Ga3N2P (Cmc2_1), (110) surface, 10.2 Å slab by r²SCAN -> electron affinity 3.9 eV
Li2BaCaP2 (P-3m1), (11-20) surface, 8.8 Å slab by r2SCAN+SOC -> electron affinity 1.8 eV
Fr2TeS2 (Cmc2_1), (110) surface, 12.8 Å slab by GGA-PBEsol -> electron affinity 2.2 eV
BaCu2Se2 (P-3m1), (11-20) surface, 10.4 Å slab by r²SCAN -> electron affinity 2.2 eV
CdTe (Pnma), (110) surface, 7.9 Å slab by HSE -> electron affinity 3.5 eV [observed: CdTe (cubic, F-43m): electron affinity = 4.28 eV]
NiGaF6 (R-3), (10-10) surface, 7.1 Å slab by GGA-PBEsol -> electron affinity 8.5 eV
In2GaAlSe6 (C2/c), (110) surface, 8.7 Å slab by DFT-LDA -> electron affinity 4.8 eV
SrAl2Ge2O8 (P-3), (10-11) surface, 11.9 Å slab by sX-LDA -> electron affinity 3.9 eV
In2AlN2As (Imm2), (100) surface, 9.2 Å slab by r²SCAN -> electron affinity 4.5 eV
YCuS2 (P3m1), (11-20) surface, 7.7 Å slab by MS1 -> electron affinity 2.5 eV
SrY2F8 (C2), (001) surface, 10.3 Å film by DFT-LDA -> electron affinity 2.0 eV
Fr2N2Br (C2/m), (010) surface, 9.9 Å slab by r²SCAN -> electron affinity 1.4 eV
Na5InS4 (P21/m), (100) surface, 13.4 Å film by r2SCAN+D3(BJ) -> electron affinity 2.0 eV
CsRbPdSe2 (Imm2), (100) surface, 7.6 Å slab by rev-vdW-DF2 -> electron affinity 2.4 eV
Zn3SeTe2 (P63mc), (10-10) surface, 7.2 Å film by r²SCAN -> electron affinity 3.5 eV
CmCl3 (P6_3/m), (10-10) surface, 19.1 Å slab by HSE12 -> electron affinity 3.0 eV
GaAl2P3 (P31m), (10-10) surface, 5.8 Å slab by HSE -> electron affinity 4.3 eV
RaAgSF (P4/nmm), (100) surface, 8.6 Å film by HISS+SOC -> electron affinity 2.1 eV
Na3Ba3AsSb2 (P-62m), (10-10) surface, 7.2 Å film by HSE -> electron affinity 2.4 eV
ordered MoS0.6Se1.4 (Cm), 2D sheet, 2-layer by HISS+SOC (remark: doubtful) -> electron affinity 4.2 eV
Sc4GeTe4 (C2/m), (110) surface, 3.8 Å slab by r²SCAN -> electron affinity 4.2 eV
Pb2SnS3 (Imm2), (010) surface, 8.8 Å slab by GGA-PBEsol -> electron affinity 3.4 eV
double perovskite Sc2MnNiO6, (010) surface, 10.7 Å slab by PBEsol+U (remark: not the ground state) -> electron affinity 4.7 eV
KIrF6 (R-3m), (11-20) surface, 15.2 Å slab by HSE -> electron affinity 7.0 eV
LaAl3O6 (C2/c), (001) surface, 8.2 Å slab by GGA-PBEsol -> electron affinity 2.9 eV
ordered Sc0.5Al0.5N (P4/nmm), (110) surface, 10.8 Å slab by GGA-PBEsol -> electron affinity 3.0 eV
Sr4Sb2O (I4mm), (100) surface, 4.9 Å film by r²SCAN -> electron affinity 1.5 eV
ferruccite (NaBF4) (Cmcm), (100) surface, 10.2 Å film by HSE06@PBE -> electron affinity 1.1 eV
NiSiSe (Pca2_1), (010) surface, 11.4 Å slab by HSE -> electron affinity 5.0 eV
ordered ZnSe0.4Te0.6 (Imm2), (100) surface, 6.3 Å slab by HSE -> electron affinity 3.3 eV
Rb2CdSnCl6 (R-3), (10-10) surface, 6.6 Å slab by DFT-LDA -> electron affinity 3.5 eV
TaOI2, sheet by r2SCAN+D3(BJ)-ATM -> electron affinity 4.0 eV